First-principles data

1. niobium interstitial in amorphous W₃₉Si₂₃N₃₈, starting positions at the largest voids, after relaxation, mean over sites: RPBE on r2SCAN geometries (remark: the same calculation in r2SCAN missed its lab check; a learned potential made the glass; the glass settled further at some sites; other atoms move most in some hops; an estimate, as the glass settled further at some sites; single hops understate the barrier to diffusion) solution energy at the easiest hop's saddle (against bulk Nb) 0.94 eV
2. short-circuited CoSi₂(001)/Hf₀.₅Zr₀.₅O₂(001)/CoSi₂(001) capacitor with a ferroelectric Pca2_1 film and Si-terminated electrodes, 8 cation planes thick, ordered alloy, fluorite-type CoSi2 strained to fit the film, abrupt single-domain model, polarization counted from cubic fluorite, with 1/2 O added for each outermost cation at its top interface, polarized toward the top interface: r2SCAN+rVV10 (remark: not checked against measurements; the electrode is strained by up to 5.1%) shift of the top interface's electron barrier from the stoichiometric interface's -0.47 eV
3. Ce-doped antipolar orthorhombic Pbca HfO₂ with 12.5% of the cation sites occupied by Ce, coherent with the (001) plane of the polar phase at +2% biaxial strain, in its own most stable orientation, one SQS supercell (Hf₂₈Ce₄O₆₄): GGA-PBEsol (remark: not checked against measurements) shortest edge of the pseudocubic cell 4.972 Å, middle edge of the pseudocubic cell 5.173 Å, longest edge of the pseudocubic cell 5.371 Å
4. baddeleyite (zirconium dioxide), (Ga_Zr + Ge_Zr) complex, charge 0, spin 1/2, about C1 symmetry, nucleus: Zr with 7 O at 2.07 to 2.24 Å, 3.89 Å from the atom with the most spin: DD-PBE0 on HSE06 geometries (remark: a lower, rearranged state exists; the isotropic part is numerically unsure by about 3 MHz; the isotropic part lacks core polarization) isotropic ⁹¹Zr hyperfine coupling a 0.73 MHz
5. (101̄0) LaCl₃, reaction La(CF3COO)2* + Cl* + CF3COOH(g) → La(CF3COO)3* + HCl(g) at a top La atom (originally bonded to 8 Cl), 1.96 nm² supercell: rev-vdW-DF2//r2SCAN+rVV10 (remark: not checked against measurements) reaction energy of the ligand's uptake -0.09 eV
6. monoclinic β-Ga₂O₃ (C2/m) with 8.33% of the Ga atoms replaced by Ta (3.2×10²¹ cm⁻³), ordered array of neutral impurities, 6 nearest-neighbor O, pure host's r2SCAN lattice, local symmetry Cs, spin-orbit coupling neglected: r²SCAN (remark: the same calculation in HSE06 missed its lab check; dopant states pin the Fermi level, so the carrier count is an estimate) theoretical change in the band gap on doping (between the host-like band edges) 0.204 eV
7. IGZO (InGaZnO₄) in P2/m, Os_Ga, Ga and Zn ordered in rows, charge 0, spin 3/2, about Cs symmetry, nucleus: O with 2 Zn at 1.96 Å, 1 Ga at 2.00 Å and 1 Os at 2.22 Å, 2.22 Å from the atom with the most spin: PBEsol on HSE06 geometries isotropic ¹⁷O hyperfine coupling a -36.4 MHz, axial ¹⁷O hyperfine coupling b (A∥ = a + 2b) -4.41 MHz, quadrupole coupling eQVzz/h of ¹⁷O -1.68 MHz, net spin on the atom (in its Voronoi cell) 0.181 electrons
8. hydroxylated wurtzite ZnO(0001), with 5.6 bridging OH per nm², reacted NF3 (split into NO (with O from the slab, on O) and 3 × F (on Zn)), coverage 0.92 per nm²: r2SCAN on r2SCAN+rVV10 geometries (remark: the slab has an unscreened polarization field; other products may be lower) shift of the vacuum level by the adsorbate (relative to the adsorbate-free surface) 1.56 eV